| Compound | Symmetry | Case | Theory | Theoretical maximum gap around the Fermi energy [eV] | Theoretical E_LUMO − E_HOMO [eV] |
|---|---|---|---|---|---|
| Mo2SSe3 | P-3m1, trigonal | - | DFT-PBE | 0.556 | 0.556 |
| Zn2SiGeAs4 | I-4 | neutral Si-on-Ge antisite, 40-atom cell | DFT-HSE06 | 1.639 | 1.639 |